Calculated properties

SrCa4O5 (C2/m), interstitial Sr by r²SCAN with HSE06 band edges (remark: further charges may be stable) → unpaired electrons (charge +2) 0.00, unpaired electrons (charge +1) 1, unpaired electrons (charge 0) 0.00
alpha-ZnP2 (P43212), Se on P's site, site 8b at 0.01 0.02 0.37 by r²SCAN with HSE06 band edges → unpaired electrons (charge +1) 0.00, unpaired electrons (charge 0) 1, unpaired electrons (charge -1) 0.00
Ga5As3Se3 (Pmm2), Cr incorporated on the Ga sublattice (CrGa), at (x, y, z) = (0, 0.34, 0.01), Wyckoff 2g by r²SCAN+rVV10 with HSE06 band edges → unpaired electrons (charge +1) 2, unpaired electrons (charge 0) 3, unpaired electrons (charge -1) 4
Sc11Nb3O24 (P1), vacant Sc site (VSc), crystallographic site 1a located at 0.02, 0.8, 0.68 by r²SCAN with HSE06 band edges → unpaired electrons (charge +3) 0.00, unpaired electrons (charge +2) 1, unpaired electrons (charge 0) 1, unpaired electrons (charge -1) 0.00, unpaired electrons (charge -3) 0.00
BaSbO2Cl (Cmcm), antisite Ba on the Sb sublattice (BaSb) by r²SCAN with HSE06 band edges (remark: further charges may be stable) → unpaired electrons (charge 0) 1, unpaired electrons (charge -1) 0.00
MgP2O6 (C2/c), Li incorporated on the Mg sublattice (LiMg), direct coordinates 0.25 0.25 0, Wyckoff symbol 4c by r²SCAN with HSE06 band edges (remark: further charges may be stable) → unpaired electrons (charge 0) 1, unpaired electrons (charge -1) 0.00
K4GeSe4 (P-43n), As incorporated on the Se sublattice (AsSe), 24i position, fractional coordinates 0.1, 0.35, 0.61 by r²SCAN+rVV10 with HSE06 band edges → unpaired electrons (charge +2) 1, unpaired electrons (charge +1) 0.00, unpaired electrons (charge 0) 1, unpaired electrons (charge -1) 0.00
NaLaGa4S8 (Fddd), Si on Ga's site, site 32h at 0.12 0.26 0.75 by r²SCAN with HSE06 band edges (remark: further charges may be stable) → unpaired electrons (charge +1) 0.00, unpaired electrons (charge 0) 1
CaZr2TeO8 (Cmmm), vacant Zr site (VZr) by r²SCAN with HSE06 band edges → unpaired electrons (charge +4) 0.00, unpaired electrons (charge +2) 0.00, unpaired electrons (charge +1) 1, unpaired electrons (charge 0) 0.00, unpaired electrons (charge -1) 1, unpaired electrons (charge -2) 0.00
AlV3O9 (C2/c), Mg on Al's site by r²SCAN with HSE06 band edges → unpaired electrons (charge +1) 0.00, unpaired electrons (charge 0) 1, unpaired electrons (charge -1) 0.00
Sr4Nb2O9 (P63/m), antisite Nb on the Sr sublattice (NbSr), site 2b, x/a = 0, y/b = 0, z/c = 0 by r²SCAN with HSE06 band edges → unpaired electrons (charge +3) 0.00, unpaired electrons (charge +2) 1, unpaired electrons (charge +1) 2, unpaired electrons (charge 0) 3, unpaired electrons (charge -1) 0.00
Y3CuO6 (P-1), native O interstitial (O_i) by r²SCAN with HSE06 band edges (remark: further charges may be stable) → unpaired electrons (charge 0) 0.00, unpaired electrons (charge -1) 1, unpaired electrons (charge -2) 0.00